Computed values

hybrid DFT (HSE06) predicts that monoclinic Ge1 N4 Si2 (No. 11) has a magnetic moment of 0.00 Bohr magnetons per atom. DFT (r2SCAN) predicts that trigonal Bi1 Cu2 S4 Y1 (No. 156) has a magnetic moment of 0.00 Bohr magnetons per atom. r²SCAN+rVV10 gives tetragonal Cu2 La1 Si2 (No. 139) a magnetic moment of 0.00 Bohr magnetons per atom. hybrid DFT (HSE06) predicts that CaTeO3 (Pnma) has a magnetic moment of 0.00 Bohr magnetons per atom. rev-vdW-DF2 gives rhombohedral C2 Mg1 O6 Pb1 (No. 148) a magnetic moment of 0.00 Bohr magnetons per atom. hybrid DFT (HSE06) predicts that trigonal Ag2 As2 Th1 (No. 164) has a magnetic moment of 0.00 Bohr magnetons per atom. r²SCAN+rVV10 gives orthorhombic F6 Pb2 Sn1 (No. 39) a magnetic moment of 0.00 Bohr magnetons per atom. DFT (r2SCAN) gives hexagonal Pb2 Re1 Zr6 (No. 189) a magnetic moment of 0.00 Bohr magnetons per atom. DFT (r2SCAN) predicts that rhombohedral perovskite LaGaO$_3$ has a magnetic moment of 0.00 Bohr magnetons per atom. r²SCAN+rVV10 gives cubic Ag1 Ce1 Cl6 Cs2 (No. 225) (remark: the magnetic order is undecided) a magnetic moment of 0.10 Bohr magnetons per atom. DFT (PBE) predicts that monoclinic Bi2 O4 Pb2 S1 (No. 12) has a magnetic moment of 0.00 Bohr magnetons per atom. r²SCAN+rVV10 gives tetragonal Ba1 P4 Pd2 (No. 139) a magnetic moment of 0.00 Bohr magnetons per atom. r²SCAN+rVV10 predicts that tetragonal Br4 Hg1 Tl3 (No. 123) has a magnetic moment of 0.00 Bohr magnetons per atom. DFT (r2SCAN) predicts that Li4Rh (I4/mmm) has a magnetic moment of 0.00 Bohr magnetons per atom. DFT (r2SCAN) gives monoclinic La1 O9 P3 (No. 12) a magnetic moment of 0.00 Bohr magnetons per atom. DFT (r2SCAN) gives rhombohedral O3 Pb1 Po1 (No. 160) a magnetic moment of 0.00 Bohr magnetons per atom. DFT (r2SCAN) predicts that hexagonal Be1 C1 Hf1 (No. 187) has a magnetic moment of 0.00 Bohr magnetons per atom. r²SCAN+rVV10 gives monoclinic I6 Li3 Lu1 (No. 12) a magnetic moment of 0.00 Bohr magnetons per atom. r²SCAN+rVV10 predicts that tetragonal Br2 Cl4 Cs2 Hg1 Tl1 (No. 139) has a magnetic moment of 0.00 Bohr magnetons per atom. r²SCAN+rVV10 predicts that monoclinic F3 P4 Rb3 (No. 10) has a magnetic moment of 0.00 Bohr magnetons per atom. DFT (r2SCAN) predicts that rhombohedral Be2 Ge1 Li3 Si1 (No. 160) has a magnetic moment of 0.00 Bohr magnetons per atom. DFT (PBEsol) predicts that quartz-type BAsO$_4$ (No. 152) has a magnetic moment of 0.00 Bohr magnetons per atom. DFT (r2SCAN) predicts that Ca2NiSe (Cmcm) has a magnetic moment of 0.00 Bohr magnetons per atom. DFT (r2SCAN) gives rhombohedral C1 Hf3 Sc1 Ti2 (No. 160) a magnetic moment of 0.00 Bohr magnetons per atom. r²SCAN+U gives rhombohedral Cr1 F6 Mo1 (No. 148) a magnetic moment of 0.00 Bohr magnetons per atom. r²SCAN+rVV10 gives Na2VO2N (C2221) a magnetic moment of 0.00 Bohr magnetons per atom. DFT (PBEsol) gives orthorhombic La1 Y3 (No. 63) a magnetic moment of 0.00 Bohr magnetons per atom. DFT (r2SCAN) predicts that MgAl6Si4 (R-3c) has a magnetic moment of 0.00 Bohr magnetons per atom. DFT (r2SCAN) predicts that monoclinic Cu1 In1 Mn2 S4 (No. 6) has a magnetic moment of 0.00 Bohr magnetons per atom. DFT (r2SCAN) predicts that DyIrSi2 (Cmcm) (remark: 4f moments left out) has a magnetic moment of 0.00 Bohr magnetons per atom. r²SCAN+rVV10 predicts that tetragonal Cl1 Pd1 Se1 (No. 131) has a magnetic moment of 0.00 Bohr magnetons per atom. r²SCAN+rVV10 gives monoclinic Ag1 S8 Ta4 (No. 6) a magnetic moment of 0.00 Bohr magnetons per atom.